First-principles data

## BaAg7Zn5 (Cm)
DFT (r2SCAN) results
electronic density of states near the Fermi level (within about 0.4 eV): 0.353 states/eV per atom

## LaPtCu4 (F-43m)
HISS results
electronic density of states near the Fermi level (within about 0.4 eV): 0.384 states/eV per atom